amorphous Si3N4 surface with 4.3 NH2 nm⁻² and 4.3 NH nm⁻², reaction NH2* + OctPO3H2 → C8H18O3P* + NH3 (OctPO3H2 = octylphosphonic acid), 2.33 nm² cell
functional: r2SCAN+rVV10
remark: this method missed its lab check on barriers; its edge-sharing tetrahedra may be unusually reactive; one patch of a glass that a learned potential made; the slab has a lower form
activation barrier from the adsorbed state: 0.63 eV
transition-state level, with the zero of energy at the separated reactants: -1.26 eV

a-Al2O3 with a surface OH coverage of 7.2 per nm², reaction O-H* + B2H6 → O-B2H5* + H2, 1.11 nm² cell
functional: HSE06-D3(BJ)//r2SCAN+rVV10
remark: r2SCAN+rVV10 missed its lab check on barriers; a higher saddle may lie on the way; includes a surface proton's move; one patch of a glass that a learned potential made; other bonds change too; the slab has a lower form
activation barrier from the adsorbed state: 0.91 eV

amorphous SiO2 surface bearing 4.1 Si-CH3 groups per square nanometer, etch step (*O)2Si(CH3)2 + HF(g) + HF(g) → (*O)SiF(CH3)2 + *OH + HF(g) (HF breaking the Si-O back bond, with a second HF as the proton's relay), at the Si that starts bonded to O at 1.64, O at 1.65, C at 1.84 and C at 1.85 Å, whose 1.65 Å bond breaks, 1.45 nm² cell
functional: HSE06-D3(BJ)//r2SCAN+rVV10 with a CCSD(T) cluster correction
remark: r2SCAN+rVV10 missed its lab check on barriers; may include the release of crowding strain; one patch of a glass that a learned potential made; one site of one small amorphous model
activation energy from the adsorbed state: 1.14 eV
transition-state energy minus the sum of the isolated reactant energies: 0.39 eV
E_a,rev (from adsorbed products): 1.13 eV
overall activation energy (maximum energy rise from any state to any later state, desorption included): 1.20 eV

clean Si(001)-(2×1) surface with rebonded SB step edges, reaction AsH3(g) → AsH2* + H* (dissociative adsorption) at two neighbouring rebonded atoms at a step's foot (bare Si and bare Si), 4.73 nm² cell
functional: rev-vdW-DF2//r2SCAN+rVV10
remark: r2SCAN+rVV10 missed its lab check on barriers; the steps were kept buckled, though a level form with spins is lower in some methods
activation energy from the adsorbed state: 0.18 eV
ΔE‡ measured from the infinitely separated reactants: -0.30 eV